LaMg$_{2}$CuAu$_{4}$ [R$\bar{3}$m, No. 166] was studied in DFT (r2SCAN), where its states at Fermi level with spin-orbit coupling equals 0.43 per eV per atom.